| formula | symmetry | system | functional | surface energy γ [J/m^2] |
|---|---|---|---|---|
| beta-CaB4O7 (010) surface | - | - | r2SCAN | 0.9 |
| rock-salt LaTe (100) surface | Fm-3m | - | r2SCAN | 0.4 |
| intermetallic CoPt2 (118) surface | I41/amd | - | r2SCAN | 1.8 |
| intermetallic ZrBi2 (051) surface | Pnnm | - | r2SCAN | 0.7 |
| lanthanum palladium aluminum germanide (La2PdAl4Ge2) | I4/mmm | (001) slab | r2SCAN | 0.8 |
| intermetallic MnFeSn4 (312) surface | I422 | - | r2SCAN | 0.8 |
| niobium gallium carbide (Nb4GaC3) | P63/mmc | (10-11) slab | r2SCAN | 2.3 |
| Ag3BiTe4 | P2/m | (001) surface | r2SCAN+rVV10 | 0.3 |
| intermetallic TaVNi (102) surface | Amm2 | spin polarisation off | r2SCAN | 3.0 |
| scandium zirconium silicide (ScZr2Si2) | P4/mbm | (201) slab | r2SCAN | 1.8 |
| ordered CdSn0.5Si0.5P2 (103) surface | I-4 | - | r2SCAN+rVV10 | 1.0 |
| Zn2SiO5 (110) surface | Imm2 | - | r2SCAN | 1.1 |
| molybdenum manganese boride (MoMn3B4) | Pm | (210) slab | r2SCAN | 2.5 |
| intermetallic YCu5Al7 (110) surface | Imm2 | - | r2SCAN | 1.5 |
| zirconium ruthenium carbide (ZrRu3C) | Pm-3m | (211) slab | r2SCAN | 2.8 |
| strontium gallium oxide (Sr5Ga6O14) | Cmc21 | (110) slab | r2SCAN | 1.0 |
| intermetallic BaPd3Cu2 (21-31) surface | P6/mmm | - | PBEsol | 1.4 |
| AgSbSe2 | R-3m | (01-15) surface | r2SCAN | 0.2 |
| HfTi2 | P6/mmm | (10-11) surface | r2SCAN | 2.0 |
| scandium tin oxide (ScSnO2) | R-3m | (01-18) slab | r2SCAN | 0.7 |
| alumotantite (AlTaO4) | - | (111) slab | r2SCAN | 1.5 |
| intermetallic SrNi2Ir3 (21-30) surface | P6/mmm | spin polarisation off | r2SCAN | 2.0 |
| ScRuGe | P-62m | (10-11) surface | r2SCAN+rVV10 | 2.3 |
| lutetium cadmium oxide (Lu2CdO4) | Fd-3m | (310) slab | r2SCAN | 1.4 |